First-principles data

Q: What does DFT (r2SCAN) give for Ga2InNi5 (space group I4/mmm)?
A: The average Bader volume of Ni is 12.1 Å³, the average Bader volume of In is 14.7 Å³ and the average Bader volume of Ga is 11.3 Å³.

Task: estimate the r²SCAN+rVV10 result for Sn3TeSe3 (space group P2_1/m).
Answer: average Bader volume of Sn 22.0 Å³, average Bader volume of Te 34.3 Å³ and average Bader volume of Se 34.9 Å³

Task: estimate the r²SCAN+U result for PuTl4O5 (space group I4/m).
Answer: average Bader volume of Tl 27.3 Å³, average Bader volume of Pu 13.7 Å³ and average Bader volume of O 13.9 Å³

Task: estimate the r²SCAN+rVV10 result for ordered Cs1.5Rb0.5ZnCl4 (space group P-3m1).
Answer: average Bader volume of Cs 41.6 Å³, average Bader volume of Rb 24.9 Å³, average Bader volume of Zn 12.5 Å³ and average Bader volume of Cl 37.1 Å³